Calculated properties

At the r2SCAN level, the (11-22) C14 Os2Zr surface shows a specific surface energy of 2.8 J/m^2.
According to PBEsol, the (10-11) GaNb2C MAX phase surface has a specific surface energy of 2.4 J/m^2.
According to r2SCAN, the (131) WV surface [Cmmm] has a specific surface energy of 3.5 J/m^2.
According to r2SCAN, the (01-18) Co4MnTi3 surface [R-3m] has a specific surface energy of 2.5 J/m^2.
At the r2SCAN level, the (10-1) ordered Hf1.5Zr0.5N surface [Pm] shows a specific surface energy of 2.3 J/m^2.
At the r2SCAN level, the (011) surface of Cu2ZnSnTe2Se2 [P1] shows a specific surface energy of 0.4 J/m^2.
At the r2SCAN level, the (100) RhAg18N6Se5O18 surface [P1] (remark: may be polar) shows a specific surface energy of 0.5 J/m^2.
According to r2SCAN, the (21-31) CdMgHo surface [P-62m] has a specific surface energy of 1.1 J/m^2.
At the r2SCAN+rVV10 level, the (100) surface of Cd7ZnTe8 [F-43m] shows a specific surface energy of 0.5 J/m^2.
According to r2SCAN, the (13-1) SnGe4O9 surface [C2] (remark: may be polar) has a specific surface energy of 0.8 J/m^2.
At the r2SCAN level, the (10-10) surface of Lu3In [P63/mmc] shows a specific surface energy of 1.1 J/m^2.
At the r2SCAN+rVV10 level, the (110) WSn8Cd7Cu16Te16S16 surface [Cm] shows a specific surface energy of 0.5 J/m^2.
According to r2SCAN, the (10-14) surface of KCd4As3 [R-3m] has a specific surface energy of 0.3 J/m^2.
At the r2SCAN+D4 level, the (100) Bi2OSe2 surface [C2/m] shows a specific surface energy of 0.2 J/m^2.
According to r2SCAN, the (100) HfSr6O8 surface [Fm-3m] has a specific surface energy of 0.7 J/m^2.
At the r2SCAN level, the (001) Be2Ge2As3P surface [C2] shows a specific surface energy of 1.0 J/m^2.
At the r2SCAN level, the (10-12) Mo2Mg4O9 surface [P-3c1] shows a specific surface energy of 1.0 J/m^2.
According to r2SCAN, the (01-11) TiAgLiF6 surface [P321] (remark: perhaps lowered by a distortion) has a specific surface energy of 0.3 J/m^2.
At the r2SCAN level, the (211) HfBi8Lu7O32 surface [I4] shows a specific surface energy of 1.1 J/m^2.
At the r2SCAN level, the (111) ordered RuSn0.0625Si0.9375 surface [Fm-3m] shows a specific surface energy of 1.9 J/m^2.
According to r2SCAN+rVV10, the (131) Zr3In2Te6 surface [C2/m] has a specific surface energy of 0.4 J/m^2.
At the r2SCAN level, the (0001) Hf3Mg5 surface [P-6m2] shows a specific surface energy of 0.8 J/m^2.
According to r2SCAN, the (001) surface of Al7Ti8SbN16 [P-1] has a specific surface energy of 0.9 J/m^2.
At the r2SCAN level, the (111) Rh15TiY16 surface [Fm-3m] shows a specific surface energy of 1.3 J/m^2.
At the r2SCAN level, the (100) surface of Ti6Fe7Al16 [Fm-3m] shows a specific surface energy of 1.9 J/m^2.
According to r2SCAN+rVV10, the (103) surface of Ca4N2S [I41/amd] has a specific surface energy of 1.0 J/m^2.
At the r2SCAN level, the (110) surface of Ta3W5 [Im-3m] shows a specific surface energy of 3.2 J/m^2.
According to r2SCAN, the (100) AlFe3Ta3Si5 surface [Immm] has a specific surface energy of 2.3 J/m^2.
At the r2SCAN level, the (012) surface of SrAu10Zn2 [Fmmm] shows a specific surface energy of 0.9 J/m^2.
According to r2SCAN+rVV10, the (001) CuLaBaSe3 surface [Pnma] has a specific surface energy of 0.7 J/m^2.
According to r2SCAN+rVV10, the (110) Rh3ZrB surface [Pm-3m] has a specific surface energy of 2.6 J/m^2.
At the r2SCAN+rVV10 level, the (100) Bi3In5 surface [I4/mcm] shows a specific surface energy of 0.5 J/m^2.